| compound | space group | case | functional | result |
|---|---|---|---|---|
| C3H6N6O5 | P21/c | at 3 GPa | DFT-r2SCAN | hole effective mass (harmonic mean over directions) 6.050 m_0 |
| WZrSe4 | Cmm2 | - | rev-vdW-DF2 | volume per atom 22.8 Å3/atom |